Computed values

1. rhombohedral ordered Zn₀.₈Hg₀.₂S (space group R3m): mTASK theoretical bandgap 2.3 eV
2. BaSrHgP2 (space group Cmc21): DFT-PBEsol theoretical bandgap 0.4 eV
3. monoclinic Ba₂SnPbO₆ (space group C2/m): HSEsol theoretical bandgap 1.6 eV
4. AlBAs2 (space group R3m), +2% biaxial strain in the (0001) plane: PBEsol0 theoretical bandgap 1.7 eV
5. geikielite (magnesium titanium trioxide) (space group R3̄), uniaxially strained by -3% along [0001]: DFT-r2SCAN theoretical bandgap 4.0 eV; vs measured: unstrained MgTiO3 (R-3): band gap = 3.7 eV (298 K)
6. CaMg2Al2N4 (space group Cm): evGW0@r2SCAN theoretical bandgap 3.7 eV
7. trigonal ZnHfN₂ (space group P3m1), external pressure of 15 GPa: DFT-HSE06 theoretical bandgap 3.4 eV
8. tetragonal LaNiPdAs₂ (space group I4̄m2), +0.5% equibiaxial strain in (110): DFT-HSE06 theoretical bandgap 0.0 eV
9. tetragonal CuO (copper monoxide) (space group P4₂/mmc), uniaxial strain ∥ [100]: -2.4%, transverse dimensions constant: DFT-HSE06 theoretical bandgap 0.0 eV
10. monoclinic FrAu₂CuS₂ (space group C2/m): HISS theoretical bandgap 2.4 eV
11. tetragonal Mg₂AgAlSe₄ (space group I4̄2m): DFT-HSE06 theoretical bandgap 2.9 eV
12. tetragonal Sr₂PtSe (space group P4/mmm): DFT-HSE06 theoretical bandgap 1.8 eV
13. orthorhombic SnGe₂N₄ (space group Imma), +1.5% equibiaxial strain in (010): HLE17 theoretical bandgap 0.7 eV
14. rhombohedral Ba₂HgO₃ (space group R3̄m): r2SCAN0 theoretical bandgap 4.4 eV
15. L12 TiIr₃, -1% equibiaxial strain in (111): DFT-HSE06 theoretical bandgap 0.0 eV
16. monoclinic AlB₃N₄ (space group Pm), uniaxially strained by -1.5% along [001]: DD-PBE0 theoretical bandgap 4.5 eV